DFT results

Q: What does DD-RSH-CAM give for a titanium-for-yttrium substitution in rhombohedral YOF (R-3m)?
A: The minimum Ti–O interatomic distance in charge state +1 is 1.82 Å, the distance of the Ti atom from the lattice site, charge +1 is 0.58 Å, the minimum Ti–O interatomic distance in charge state 0 is 1.95 Å, the distance of the Ti atom from the lattice site, charge 0 is 0.33 Å, the minimum Ti–O interatomic distance in charge state -1 is 2.26 Å and the distance of the Ti atom from the lattice site, charge -1 is 0.04 Å.